First-principles data

## Cr1 Li1 O2 in C2/m, #12, F_O, site fraction 1/16
r2SCAN results
remark: doubtful: it includes the strain energy of another functional's geometry
substitution energy E_sub: 1.27 eV

## Mo1 Re1 S3 Se1 in P3m1, #156, Sb_Se, site fraction 1/4
MACE-MPA-0 (machine-learned potential) results
remark: doubtful: it includes the strain energy of another functional's geometry
substitution energy E_sub: -0.03 eV

## C1 Ge1 Si2 in R3m, #160, Ga_Si (3-fold site), site fraction 1/14
WC results
remark: doubtful: it includes the strain energy of another functional's geometry
substitution energy E_sub: -0.95 eV

## Cr1 P1 Ti1 in P-62m, #189, Nb_Cr, site fraction 1/9
PBEsol results
substitution energy E_sub: 0.73 eV

## TiNbSi4 in F222, Zr substituting for Nb, 1 in 6
PET-OMat-S (machine-learned potential) results
substitution energy E_sub: 0.31 eV

## Al6 Ta1 Ti1 in P4/mmm, #123, Sn_Al (next to 8 Al and 4 Ta), site fraction 1/24
SevenNet-0 (machine-learned potential) results
substitution energy E_sub: 1.10 eV

## C2 Si1 Ti1 in P3m1, #156, vanadium dopant on a Ti site, site fraction 1/9
PBE results
remark: doubtful
substitution energy E_sub: 0.94 eV

## Laves phase CsBi2 in Fd-3m, #227, Sn_Bi, site fraction 1/16
rev-vdW-DF2 results
remark: doubtful: it includes the strain energy of another functional's geometry
substitution energy E_sub: 0.48 eV

## Hf2 O8 Sn1 Ti1 in P2, #3, As_O (site 4 of 4), site fraction 1/32
PBE results
remark: doubtful
substitution energy E_sub: 6.67 eV

## NbWMo2S8 in Pmm2, As substituting for S (next to 1 Mo and 2 Nb), 1 in 16
MACE-MPA-0 (machine-learned potential) results
remark: doubtful: it includes the strain energy of another functional's geometry
substitution energy E_sub: 1.50 eV

## CuGaTi2O6 in R3, In substituting for Ga, 1 in 4
PBE results
substitution energy E_sub: 0.61 eV

## Hf1 N2 Nb1 in P-3m1, #164, W_Nb, site fraction 1/8
LDA results
substitution energy E_sub: 2.17 eV

## LaNbO4 in I41/a, Sn substituting for Nb, 1 in 4
SevenNet-l3i5 (machine-learned potential) results
substitution energy E_sub: 5.42 eV

## Ga2AlN3 in P63mc, Hg substituting for Ga (site 1 of 2), 1 in 12
PET-OMat-S (machine-learned potential) results
substitution energy E_sub: 4.71 eV

## Mo1 S1 Se1 in P-6m2, #187, Sb_Se (site 2 of 2), site fraction 1/12
PBE+D3(BJ) results
substitution energy E_sub: 1.88 eV

## Ag1 Na1 Sn1 in P63/mmc, #194, Al_Sn, site fraction 1/12
PET-OMat-S (machine-learned potential) results
substitution energy E_sub: 0.55 eV

## Pt1 S2 Se2 Sn1 in P3m1, #156, As_Se (site 1 of 4), site fraction 1/12
PET-OMat-S+D3(BJ) (machine-learned potential) results
substitution energy E_sub: 0.63 eV

## Al1 As1 In1 Sb1 in R3m, #160, Ge_Al, site fraction 1/7
PET-OMAD-S (machine-learned potential) results
substitution energy E_sub: 1.14 eV

## C3 Ge1 Si4 in P-43m, #215, As_Ge, site fraction 1/4
PET-OMat-S (machine-learned potential) results
substitution energy E_sub: -0.77 eV

## Cu2 Fe1 S4 Sn1 in Fmm2, #42, Sb_Sn, site fraction 1/4
PBEsol results
substitution energy E_sub: 0.90 eV

## C1 Si1 in P3m1, #156, B_C (site 2 of 5), site fraction 1/20
PBEsol results
substitution energy E_sub: 2.10 eV

## N8 Ta1 W7 in Pm, #6, Ti_W (site 1 of 7), site fraction 1/14
r2SCAN results
substitution energy E_sub: -4.43 eV

## Ge1 Hf1 O6 Zn2 in R3, #146, Nb_Ge, site fraction 1/4
PBEsol results
substitution energy E_sub: -1.69 eV

## Hf3CN2 in P-3m1, B substituting for C, 1 in 4
PBEsol results
substitution energy E_sub: 1.03 eV

## Ga1 In2 Sb3 in P3m1, #156, Cd_In (site 1 of 2), site fraction 1/8
PET-OMat-S (machine-learned potential) results
substitution energy E_sub: 0.36 eV

## Ge1 Si7 in Pm, #6, B_Si (site 1 of 7), site fraction 1/28
PBEsol results
substitution energy E_sub: 0.63 eV

## Al2 C1 S1 in P3m1, #156, Si_Al (4-fold site), site fraction 1/18
PBEsol results
substitution energy E_sub: 2.20 eV

## CGeSi14 in P-42m, P substituting for Si (site 4 of 5), 1 in 28
r2SCAN results
remark: doubtful
substitution energy E_sub: 0.31 eV

## GaAl2N3 in P3m1, Sn substituting for Ga, 1 in 4
PET-OMat-S (machine-learned potential) results
substitution energy E_sub: 2.53 eV

## Nb2CSn MAX phase, P_C, site fraction 1/8
PBEsol results
remark: doubtful
substitution energy E_sub: 0.63 eV

## Ge2 Hf1 O8 Sn1 in I-4, #82, Al_Ge (site 1 of 2), site fraction 1/8
r2SCAN results
remark: doubtful: it includes the strain energy of another functional's geometry
substitution energy E_sub: -1.40 eV

## cubic SrTiO3, K_Sr, site fraction 1/7
WC results
remark: doubtful: it includes the strain energy of another functional's geometry
substitution energy E_sub: 4.53 eV